{"compound": "NiFr2H3F", "space_group": "Fmm2, #42", "method": "r2SCAN", "volume [A^3/atom]": 24.2}
{"compound": "ordered ZnS0.25Te0.75", "space_group": "P-43m, #215", "method": "r2SCAN", "volume [A^3/atom]": 26.1}
{"compound": "Rb2WClI2Br3", "space_group": "Fmm2", "method": "r2SCAN", "volume [A^3/atom]": 35.0}
{"compound": "AuRbCsP", "space_group": "Ama2, #40", "method": "PBEsol", "volume [A^3/atom]": 32.0}